DFT results

Cu2Au2Si (Fmm2, orthorhombic) by r²SCAN => real permittivity ε′ at 633 nm 0.28, absorptive part ε_2 of the complex permittivity for 633 nm light 31
Mg2Pt3In (Cmmm) by r²SCAN => real permittivity ε′ at 633 nm -5.0, absorptive part ε_2 of the complex permittivity for 633 nm light 13
A15 Mo3Pt (Pm-3n, cubic) by r²SCAN => real permittivity ε′ at 633 nm -9.3, absorptive part ε_2 of the complex permittivity for 633 nm light 46
C26H22N6S8 (P-1) by r2SCAN+rVV10 => real permittivity ε′ at 633 nm 3.8, absorptive part ε_2 of the complex permittivity for 633 nm light 2.6
Er5Pt2Bi (I4/mcm) by r²SCAN => real permittivity ε′ at 633 nm -2.4, absorptive part ε_2 of the complex permittivity for 633 nm light 14
Ba2Sn2Ge (C2/m, monoclinic) by r²SCAN => real permittivity ε′ at 633 nm 7.1, absorptive part ε_2 of the complex permittivity for 633 nm light 17
Ba2MgIn4Sn3 (P-4m2, tetragonal) by r²SCAN => real permittivity ε′ at 633 nm -2.9, absorptive part ε_2 of the complex permittivity for 633 nm light 23
Cu2AgAl (Pmmn, orthorhombic) by r²SCAN => real permittivity ε′ at 633 nm -15, absorptive part ε_2 of the complex permittivity for 633 nm light 5.3
LaAu2ZnAl2 (P-3m1, trigonal) by r²SCAN => real permittivity ε′ at 633 nm -4.7, absorptive part ε_2 of the complex permittivity for 633 nm light 20
Cs3PdAu2Br9 (P-3m1, trigonal) by r2SCAN+rVV10 => real permittivity ε′ at 633 nm -0.75, absorptive part ε_2 of the complex permittivity for 633 nm light 1.8
Nb3CSb (Cmcm) by r²SCAN => real permittivity ε′ at 633 nm 2.9, absorptive part ε_2 of the complex permittivity for 633 nm light 20
Hf3Co2Rh (Cmmm, orthorhombic) by r²SCAN => real permittivity ε′ at 633 nm 6.5, absorptive part ε_2 of the complex permittivity for 633 nm light 15
Y3IrIn3Si2 (P-62m, hexagonal) by r²SCAN => real permittivity ε′ at 633 nm 10, absorptive part ε_2 of the complex permittivity for 633 nm light 22
Fe6CN (R-3) by r²SCAN => real permittivity ε′ at 633 nm 2.1, absorptive part ε_2 of the complex permittivity for 633 nm light 24
Cu2Au4ZnIn (R-3m) by r²SCAN => real permittivity ε′ at 633 nm -12, absorptive part ε_2 of the complex permittivity for 633 nm light 4.3
YCoGe3 (I4mm, tetragonal) by r²SCAN => real permittivity ε′ at 633 nm 1.5, absorptive part ε_2 of the complex permittivity for 633 nm light 28